DFT results

r2SCANh run on In2 O5 Zn2 in #164 finished: computed Eg (direct) = 2.516 eV
HSE06+D3 run on C11H24Cl6Ga2Te2 in P-1 finished: computed Eg (direct) = 5.079 eV